Computed values

| compound | symmetry | case | method | remark | result |
|---|---|---|---|---|---|
| tetragonal YPbPS | P4/mmm | - | DFT-PBEsol | - | lowest optical phonon frequency at Γ (imaginary shown as negative) 59.95 cm⁻¹ |
| monoclinic BiSbSe2Te | P2/m | - | PBE+D3(BJ) | - | electron band mass 0.11 m_e |
| ordered Ga0.5Al0.5N | - | film with its surfaces parallel to the (100) planes, ~10 Å slab cut parallel to the {11-20} planes of the hexagonal parent structure | HSE06@PBE | - | CBM depth below vacuum 3.18 eV |
| monoclinic ordered CdTe0.375Se0.625 | Cm | - | DFT-r2SCAN | doubtful: it includes the strain energy of another functional's geometry | formation enthalpy -0.67 eV atom⁻¹ |
| InAl2P3 | - | film with its surfaces parallel to the (010) planes, around 12 Å thick, {110} surface in the parent cubic setting, substitutional Sb on the outermost P sites | LAK | - | CBM depth below vacuum 3.90 eV |
| monoclinic Fe5Co2 | C2/m | - | DFT-PBEsol | - | cell volume per atom 11.0 A^3/atom |
| (11-20)-oriented rhombohedral ordered AlP0.25As0.25Sb0.5 surface | R3m | 6.3 Å thick film | DFT-PBE | doubtful: the gap is so narrow that the bands may be crossed or inverted | theoretical direct band gap 0.137 eV |
| monoclinic PtNiGeSi | P2_1/m | - | DFT-r2SCAN | - | unit-cell edge length a 5.317 Å; b 3.551 Å; unit-cell edge length c 6.043 Å; mass per unit volume 10.32 g cm⁻³; mean nearest-neighbour distance 2.367 Å; cell angle beta (conventional cell) 90.07 deg |